Simulation summary

Compound	Case	Method	Remark	Result
H interstitial near the amorphous Al2O3/bixbyite In2O3(001) interface	2.1 Å into the bixbyite In2O3 from interface 1, bonded to 1 O at charge +1, bonded to 1 In at charge -1	HSE06	one site in one model; one charge is only metastable; its depth differs with its charge; this method missed its lab check; includes rebonding	configuration coordinate displacement ΔQ for the +1/0 transition 5.4 amu^½ Å
the reactant complex of the gas-phase ligand exchange TaHF4 + BH3 → TaH2F3 + BH2F	singlet	PBE0-D3(BJ)//ωB97X-D3(BJ)	not checked against measurements	enthalpy at 298 K with respect to the infinitely separated reactants -163.9 kJ/mol
ZrO2 (Pca2₁)	(011) film at +1% biaxial strain, uniform polarization reversal through the tetragonal structure	LDA	the same calculation in r2SCAN+rVV10 missed its lab check; real films switch at far lower fields	intrinsic coercive field from the maximum slope of the switching path, forward 11.1 MV/cm; homogeneous-switching coercive field from the path's steepest slope, backward 11.1 MV/cm
single H atom adsorbed on Mg(0001)	-	r2SCAN+rVV10	not checked against measurements	atomic adsorption energy with respect to the isolated atom (negative means binding) -2.466 eV